First-principles data

Li at the Cu Σ3 (111)[1-10] symmetric tilt GB (fcc), lowest-energy site, one solute atom per 0.66 nm² | DFT (r2SCAN) | shortest Li-Cu distance from the solute: 2.54 Å | Bader charge of the Li solute: 0.84 e | Voronoi volume of the Li solute: 11.6 Å³